Calculated properties

Q: What does r2SCAN + harmonic transition-state theory give for an excess chlorine atom in a-Ti35Si22N43 (mean over cells, no tunneling) (remark: not checked against measurements; a site's energy may be too low, if the glass itself settled; a most stable site has a host atom moved to another place, and a lower one may have been missed; mostly host atoms move at a saddle, so the prefactor is poor; the glass itself settled at a site, which makes this unsure; the chain of hops may not join up in DFT; for H in metallic glasses such barriers are mostly above the measured ones; a learned potential made the glass; may be off by several orders of magnitude)?
A: The base-10 logarithm of the diffusivity in m²/s at 25 °C is -73.7, the base-10 logarithm of the diffusivity in m²/s at 100 °C is -60.3 and the base-10 logarithm of the diffusivity in m²/s at 400 °C is -36.5.

Task: estimate the RPBE//rev-vdW-DF2 result for cyclo-C(CHCH2)CH(O)CHCHCH adsorbed on Rh(100) (remark: the same calculation in rev-vdW-DF2 missed its lab check).
Answer: formation energy E_f with respect to gaseous CH4, H2O and H2 8.80 eV

Task: estimate the one-shot HSE06 on r2SCAN+rVV10 orbitals and geometries result for a slab model of the orthorhombic Pca21 HfO2 (100) surface (free-standing, 6 cation layers) (polar axis c, 1×2 cell, bare, doped with 1 Ba for Hf and 1 O vacancy per 51 Å² cell, dopants in the outermost cation layer) (remark: not checked against measurements; the doped film is only metastable).
Answer: Ba solution energy with rock-salt BaO as the Ba source and monoclinic HfO2 as the sink -1.240 eV per Ba

Task: estimate the G0W0@ωB97X-D3(BJ)//ωB97X-D3(BJ) result for gaseous W(C2Me2)(CO)5 (name: (2-butyne)pentacarbonyltungsten) (remark: not checked against measurements).
Answer: ionisation energy of occupied level 19, counted from the highest, degenerate levels grouped 24.0 eV, ionisation energy of occupied level 20, counted from the highest, degenerate levels grouped 25.3 eV, ionisation energy of occupied level 21, counted from the highest, degenerate levels grouped 33.7 eV and ionisation energy of occupied level 22, counted from the highest, degenerate levels grouped 34.5 eV